Calculated properties

- rhombohedral Ir₃Y₄ (space group R3̄m): r²SCAN mean Bader basin volume (Y) 15.6 Å³, mean Bader basin volume (Ir) 31.5 Å³